ZrSiO4 (space group I4_1/amd, no. 141), Na incorporated on the Si sublattice (Na_Si), at the chemical-potential limit giving the lowest formation energy, Δμ(Na) = -2.56 eV, Δμ(Si) = -7.11 eV (elemental references) by r2SCAN with HSE06 band edges + a polaron self-interaction correction (remark: not converged with the cell's size; not checked against measurements) => formation energy with Fermi level at valence band top (charge -2) 11.20 eV
Aurivillius-phase SrBi2Ta2O9 (space group Cmc2_1, no. 36), Mg in an interstitial position (Mg_i), under the most favourable growth conditions for the dopant, Δμ_Mg = -3.72 eV relative to the elemental phase by r2SCAN with HSE06 band edges (remark: a lower state may be missing; not checked against measurements) => formation energy with Fermi level at valence band top (charge +2) -3.06 eV, formation energy with Fermi level at valence band top (charge 0) 4.34 eV, formation energy with Fermi level in mid gap 0.71 eV